Computed values

Si(111), with one F on each top Si atom, Cl atom (bonded to Si of the surface) of reacted HfCl4 (split into Cl3FHf (with F from the slab, on F) and Cl (on Si)), coverage 0.87 per nm²
functional: PBEsol ΔSCF on r2SCAN+rVV10 geometries
remark: its lab check passed, but had no case like this; an idealized termination; other products may be lower
Cl 2p3/2 BE (vs. E_vac of the adsorbate-free surface, one-point calibration to experiment): 205.27 eV

non-crystalline HfO2 carrying 6.7 OH per nm² of surface, Cl atom (bonded to Hf of the surface; accepting an H bond from O) of reacted SOCl2 (split into ClO2S (with O from the slab, on Hf) and Cl (on Hf)), coverage 0.84 × 10¹⁴ cm⁻²
functional: PBEsol ΔSCF on r2SCAN+rVV10 geometries
remark: its lab check passed, but had no case like this; one small patch, and a learned potential made the glass; other products may be lower
Cl 2p3/2 BE (vs. E_vac of the adsorbate-free surface, one-point calibration to experiment): 202.03 eV